Simulation summary

| crystal | space group | system | functional | remark | result |
|---|---|---|---|---|---|
| amorphous InGaZnO4 with one added K atom | - | electron chemical potential at midgap | DD-PBE0 on r2SCAN geometries | not checked against measurements; a learned potential made the glass | stable charge state q 1 e |
| amorphous Si3N4 with one added La atom | - | electron chemical potential at midgap | r2SCAN meta-GGA | not checked against measurements; a learned potential made the glass; the guest binds to a flaw of the glass in some cells | stable charge state q 1 e |
| amorphous Ta3N5 with one added Na atom | - | electron chemical potential at midgap | r2SCAN+rVV10 on r2SCAN geometries | not checked against measurements; a learned potential made the glass | stable charge state q 1 e |
| an extra Li atom in amorphous Si2N2O | - | Fermi level at mid-gap | PBEsol on r2SCAN geometries | not checked against measurements; a learned potential made the glass; the guest binds to a flaw of the glass in some cells | stable charge state q 1 e |
| an extra Li atom in amorphous sp²-bonded BN | - | Fermi level at mid-gap | r2SCAN+rVV10 on r2SCAN geometries | not checked against measurements; the glass is a bond-switching model | stable charge state q 1 e |
| Ga_i in a-Si:H ([H] = 10 at.%) | - | electron chemical potential at midgap | PBEsol on r2SCAN geometries | not checked against measurements; a learned potential made the glass; the cell was lower at charge 0, which isn't counted | stable charge state q 1 e |
| amorphous ZnSnO3 with one added Al atom | - | electron chemical potential at midgap | DD-PBE0 on r2SCAN geometries | not checked against measurements; a learned potential made the glass | stable charge state q 3 e |
| an extra Zn atom in amorphous SiO2 | - | Fermi level at mid-gap | DD-PBE0 on r2SCAN geometries | not checked against measurements; a learned potential made the glass; no lower charge was tried | stable charge state q 0.00 e |
| cubic germanium | Fd-3m | Cu on an interstitial site at the Shockley partial with a 90° angle between Burgers vector and dislocation line, Burgers vector 1/6⟨112⟩, line along ⟨110⟩, glide plane (111), core structure: glide set, with the double-period reconstruction, one defect per 16.1 Å of line | HSE06 on r2SCAN geometries | not checked against measurements; an electronic state is unsure | stable q (core site, EF − EV = Eg/2) -1 e; most stable charge state in the bulk with the Fermi level at mid-gap 1 e; charge transition level ε(+1/-1) at the dislocation core, relative to the bulk VBM 0.38 eV |
| Si | Fd-3m | interstitial Zn at the Lomer edge dislocation, Burgers vector 1/2⟨110⟩, line along ⟨110⟩, glide plane (001), core structure: 5/7 ring, one defect per 15.4 Å of line | HSE06 on r2SCAN geometries | not checked against measurements; the crystal between the cell's cores is strongly sheared | stable q (core site, EF − EV = Eg/2) 0.00 e; most stable charge state in the bulk with the Fermi level at mid-gap 1 e; +2/+1 charge-state transition energy in the bulk crystal, away from the dislocation, referenced to the bulk valence band edge 0.34 eV; +1/0 charge-state transition energy in the bulk crystal, away from the dislocation, referenced to the bulk valence band edge 0.74 eV |
| amorphous TiO2 with one added Na atom | - | electron chemical potential at midgap | DD-PBE0 on r2SCAN geometries | not checked against measurements; a learned potential made the glass | stable charge state q 1 e |
| amorphous La2O3 with one added Cu atom | - | electron chemical potential at midgap | r2SCAN meta-GGA | not checked against measurements; a learned potential made the glass | stable charge state q 1 e |
| C | Fd-3m | B on C's site at the 90° Shockley partial, Burgers vector 1/6⟨112⟩, line along ⟨110⟩, glide plane (111), core structure: glide set, with the double-period reconstruction, one defect per 10.1 Å of line | HSE06 on r2SCAN geometries | not checked against measurements | stable q (core site, EF − EV = Eg/2) -1 e; most stable charge state in the bulk with the Fermi level at mid-gap -1 e; charge transition level ε(0/-1) at the dislocation core, relative to the bulk VBM 0.25 eV |
| La_i in a-Si:H ([H] = 10 at.%) | - | electron chemical potential at midgap | HSE06 on r2SCAN geometries | not checked against measurements; a learned potential made the glass | stable charge state q 1 e |
| Li dissolved interstitially in a-SiCN:H with 21% H | - | electron chemical potential at midgap | r2SCAN meta-GGA | not checked against measurements; the glass is a bond-switching model; no lower charge was tried; the guest binds to a flaw of the glass in some cells; charge or spin leaves the guest in some cells | stable charge state q 0.00 e |
| amorphous AlN with one added K atom | - | electron chemical potential at midgap | DD-PBE0 on r2SCAN geometries | not checked against measurements; a learned potential made the glass | stable charge state q 1 e |